Sb_1 on Ni(100) by RPBE => distance to the nearest Ni atom (at the easiest hop's saddle) 2.42 Å, height above the clean surface's outermost atom (at the easiest hop's saddle) 1.99 Å, Bader charge (at the easiest hop's saddle) 0.19 e, magnitude of its Hirshfeld spin moment (at the easiest hop's saddle) 0.01 μB